Calculated properties

Task: estimate the BLYP result for the (11-20) surface of CaCsSbCl6 [P312, trigonal] (10.5 Å slab).
Answer: IP 6.57 eV

Task: estimate the PBEsol result for the (100) surface of FeTi4 [I4/m, tetragonal] (14.1 Å slab).
Answer: mean density of states in a window of roughly ±0.2 eV centred on EF 1.256 states/eV per atom

Q: What does PBEsol0 give for Bi6SeS5Te3 [Cm]?
A: The theoretical E_gap is 2.42 eV.

Q: What does HSE06 give for BiCdAsO5 [P-1, triclinic]?
A: The median photon energy of the optical transitions is 8.865 eV.